Calculated properties

Calculations on a Li–Ti defect pair (Li_i–Ti_Hf) in monoclinic HfO2 (P21/c) (charge 0, spin 1/2, about C1 symmetry, nucleus: Li with 5 O at 1.86 to 2.10 Å, 1 Ti at 2.31 Å and 1 Hf at 2.66 Å, part of the defect, 2.31 Å from the atom with the most spin) with HSE06 hybrid DFT yield a net p spin on the atom (in its PAW sphere) of 0.003 electrons.
With HSE06 on r2SCAN+rVV10 geometries, we obtain for Ga/P co-substituted Pca2₁ Hf0.5Zr0.5O2 (Ga on 3.12% of cation sites, P on 3.12% of cation sites) (zero stress, one Hf15Zr15GaPO64 SQS supercell, best unconstrained minimum-energy path found for switching 32 f.u.) (remark: not checked against measurements) a switching barrier of 24.9 meV per formula unit.
With LAK on r2SCAN geometries, we obtain for an O atom (bonded to 1 In and 2 Ga; 2.09 Å from the defect) at an O vacancy holding two H (charge +2; as one H on metal and a hydroxyl; the missing O was bonded to 2 In and 1 Ga; nearest metals Ga at 1.9 Å, In at 2.7 Å, Ga at 3.0 Å, Ga at 3.2 Å and In at 3.4 Å) in amorphous In-Ga-O with In:Ga = 1:2 (remark: such values missed their lab check; a learned potential made the glass) a quadrupole coupling C_Q of ¹⁷O of 4.94 MHz.
With DD-RSH-CAM, we obtain for Re on Ti's site in tetragonal PbTiO3 (P4mm) (remark: spin-orbit coupling matters here, and is left out; less sure for a partly filled d or f shell) a transition level above valence band (+3/+2) of 1.21 eV, a transition level below conduction band (+3/+2) of 2.65 eV, a transition level above valence band (+2/+1) of 1.72 eV, a transition level below conduction band (+2/+1) of 2.14 eV, a transition level above valence band (+1/0) of 2.00 eV and a transition level below conduction band (+1/0) of 1.86 eV.
Calculations on an O atom (bonded to 1 In and 3 Zn at 1.98 to 2.20 Å) (the lower in coupling of 2 such) in amorphous In-Zn oxide (In:Zn = 1:3) (defect-free, quenched sample 7) with r2SCAN meta-GGA (remark: such values missed their lab check; a learned potential made the glass) yield a quadrupole coupling C_Q of ¹⁷O of -1.70 MHz and a field-gradient asymmetry η of 0.48.
With r2SCAN+rVV10//rev-vdW-DF2, we obtain for the reaction RuCl2(CO)3* → RuCl2(CO)2* + CO* on Ru(0001) precovered with 11.8 Si per nm² (1.02 nm² cell) (remark: the same calculation in rev-vdW-DF2 missed its lab check on clean surfaces' barriers; the layer has a lower arrangement that the search missed; the barrier may be too high, as the path starts above the reactants' lowest state; the surface itself rearranges; the layer rearranges into a lower form than its reference) an energy of the transition state relative to the gas-phase reactant of -2.91 eV and an energy of the transition state less that on the clean surface, both relative to the gas of 2.31 eV.
Calculations on an O atom (bonded to 4 Hf at 2.06 to 2.44 Å; 4.2 Å from the defect's centre; 4.1 Å into the amorphous HfO2 from the other interface) at an O vacancy (charge +2; 6.2 Å into the amorphous HfO2 from the interface) in a stack of a-HfO2 on monolayer WS2 with r2SCAN ΔSCF on HSE06+D3(BJ) geometries (remark: atoms' shifts narrowly missed their lab check; one small model of the interface; includes a wider rearrangement of the stack) yield a core-level O 1s binding-energy shift (relative to the mean line inside the amorphous HfO2 without the defect) of 0.63 eV.
Calculations on an O atom (bonded to 1 In, 2 Ga and 1 Zn at 1.86 to 2.33 Å) in amorphous In-Ga-Zn oxide (In:Ga:Zn = 1:1:2) (defect-free, quenched sample 7) with HSE06 on r2SCAN geometries (remark: such values missed their lab check; a learned potential made the glass) yield a quadrupole coupling C_Q of ¹⁷O of 3.21 MHz.